the gas-phase reaction SnH2(NMe3) → SnH2 + NMe3; PBE0-D3(BJ); Sn-N bond distance to the departing ligand in the reactant complex 2.379 Å; Wiberg-Mayer bond order to the leaving group (total) 0.42; inverse compliance constant of the breaking bond 82 N/m; Bader charge of the leaving ligand in the reactant 0.10 e; vertical electronic dissociation energy (unrelaxed fragments) 117 kJ/mol